[GGA-PBEsol] (11-20)-oriented RhCo₂Ni surface (P3m1), 5.1 Å thick layer: work function Φ = 4.6 eV